First-principles data

Within r²SCAN, the neutral V(Se) defect in shandite Co3Sn2Se2 (R-3m, no. 166) (28-atom cell, from the pure elements) is found to have an energy of formation of 1.79 eV.

Within PBEsol, a thin film exposing the (110) face of MoMn2Al (about 8 Å thick, with In for the outermost Al) is found to have a density of states within about 0.2 eV of the Fermi energy of 0.805 states/eV per atom, a spin polarisation near the Fermi level of -34.03 % and a maximum atom-resolved spin moment of 1.907 Bohr magnetons.

The (100) surface of Li2HgSiSe4 (I-42m) (14.3 Å film) was studied in EV93, where its valence band maximum below the vacuum level equals 4.70 eV.

BaV2F6 (P-31m, no. 162) was studied in HSE06 (remark: not the ground state), where its calculated largest Eg near the Fermi energy equals 3.045 eV, its calculated gap between the highest occupied and lowest unoccupied levels equals 3.045 eV and its maximum atom-resolved spin moment equals 2.451 Bohr magnetons.